Calculated properties

At the BEEF-vdW level, Ti on the Ir site (Ti_{Ir}) in IrO2 [Pa-3, cubic] (1 in 16) shows a near-Fermi-level density of states (DOS, window half-width ≈ 0.4 eV) of 0.581 states/eV per atom.
At the vdW-DF3-opt2 level, Zr4NiBi2 [I4/mcm] shows a near-Fermi-level density of states (DOS, window half-width ≈ 0.4 eV) of 1.034 states/eV per atom.
According to r2SCAN+rVV10, a neutral Pd-on-Zn antisite in ZrPd6Zn [P4/mmm] (32-atom cell) has a near-Fermi-level density of states (DOS, window half-width ≈ 0.4 eV) of 0.626 states/eV per atom.
According to hybrid DFT (HSE06), PdSr2Ge2 [C2/m, monoclinic] has a near-Fermi-level density of states (DOS, window half-width ≈ 0.4 eV) of 0.426 states/eV per atom.
At the HSE06+D3(BJ) level, a neutral Te vacancy defect (Vac_{Te}) (next to 3 Pt) in PtTiTe4 [P-3m1, trigonal] (24-atom cell) shows a near-Fermi-level density of states (DOS, window half-width ≈ 0.4 eV) of 0.375 states/eV per atom.
At the DFT-PBEsol level, Na on the Ga site (Na_{Ga}) in β-GaCo (1 in 16) shows a near-Fermi-level density of states (DOS, window half-width ≈ 0.4 eV) of 0.530 states/eV per atom.
According to MS0, Sr2MgPd4Si3 [P-4m2] has a near-Fermi-level density of states (DOS, window half-width ≈ 0.4 eV) of 0.498 states/eV per atom.
At the HSEsol level, Al on the Co site (Al_{Co}) in GaCo2Hf [P4/mmm, tetragonal] (1 in 16) (remark: doubtful: the average over energy may be far from the value at the Fermi level itself, and can even change the other way) shows a near-Fermi-level density of states (DOS, window half-width ≈ 0.4 eV) of 0.345 states/eV per atom.